Formula; Case; Method; Remark; Shift of the electron barrier (positive if the effective work function rises) [eV]
O interstitial in an amorphous HfO2 stack between TiN(111) electrodes with 5.2 nm⁻² excess O; 1.3 Å from the electrode's outer plane at interface 1, 8.6×10¹³ per cm²; HSE06 hybrid DFT; "one site in one model; the defect moves or rebonds away from this site; includes a wider rearrangement of the stack; run without spin; only its sign was checked against measurements"; 0.62